Computed values

## LaMg4Tl2 [P42/mnm]
r²SCAN results
average volume per atom: 25.4 Å³ per atom

## Cu6SnWSe8 [F-43m]
r²SCAN results
ε<sub>elec</sub> from r2SCAN: 9.23